First-principles data

VAu2 [#63]
functional: GGA-PBEsol
net magnetic moment μ: 0.56 Bohr magnetons per atom

PrIrGe [Pnma]
functional: GAM
net magnetic moment μ: 0.79 Bohr magnetons per atom

ZnVO3 [Cmcm], (010) surface, 20.3 Å film
functional: GGA-PBEsol
net magnetic moment μ: 0.20 Bohr magnetons per atom

HgIrCl6 [#5], 2D sheet, 1L
functional: r2SCAN+D3(BJ)
net magnetic moment μ: 0.12 Bohr magnetons per atom

BaCuF6 [R-3m]
functional: r²SCAN
net magnetic moment μ: 0.12 Bohr magnetons per atom

CoNi2Zn [#139], (100) face, film thickness 3.5 Å
functional: LDA
net magnetic moment μ: 0.63 Bohr magnetons per atom

Ag2NiGaF8 [#65]
functional: r²SCAN
net magnetic moment μ: 0.08 Bohr magnetons per atom

HfTaMn2 [#123], (110) face, film thickness 8.7 Å
functional: r²SCAN
net magnetic moment μ: 0.60 Bohr magnetons per atom